Simulation summary

When CsZnAs (No. 187) is calculated with PBEsol, the lowest optical phonon at the zone centre (negative if imaginary) is 60.80 cm⁻¹.